DFT results

Within r2SCAN, TaMnIr2 [I4/mmm, tetragonal] is found to have a states at Fermi level with spin-orbit coupling of 0.27 per eV per atom and a cohesive energy with spin-orbit coupling of 6.51 eV/atom.
CaMgAgSn2 [I-4m2, tetragonal] was studied in r2SCAN, where its states at Fermi level with spin-orbit coupling equals 0.21 per eV per atom.
Within r2SCAN, HfNiAl2 [Cmcm] is found to have a states at Fermi level with spin-orbit coupling of 0.34 per eV per atom and a cohesive energy with spin-orbit coupling of 5.07 eV/atom.
Within r2SCAN, LaNbSn3 [P63/mmc] is found to have a states at Fermi level with spin-orbit coupling of 0.33 per eV per atom.
Within r2SCAN, La5IrGe2 [Pnma] is found to have a states at Fermi level with spin-orbit coupling of 0.61 per eV per atom.
V3W [Cmcm] was studied in r2SCAN, where its states at Fermi level with spin-orbit coupling equals 1.08 per eV per atom and its cohesive energy with spin-orbit coupling equals 5.41 eV/atom.
Within r2SCAN, Ca2NiPt4Ga3 [P-4m2] is found to have a states at Fermi level with spin-orbit coupling of 0.49 per eV per atom.
Hf3TaNi2 [Fmm2, orthorhombic] was studied in r2SCAN, where its states at Fermi level with spin-orbit coupling equals 0.77 per eV per atom and its cohesive energy with spin-orbit coupling equals 6.08 eV/atom.